First-principles data

Within r²SCAN+rVV10, the reaction O-H* + HfCp2Cl2 → O-Hf(C5H5)2Cl* + HCl (HfCp2Cl2 = dichlorobis(cyclopentadienyl)hafnium) on amorphous HfO2 with 6.7 OH per nm² (1.19 nm² cell) (remark: one patch of a glass that a learned potential made) is found to have a d(Hf–O) of the new bond in the product of 1.93 Å.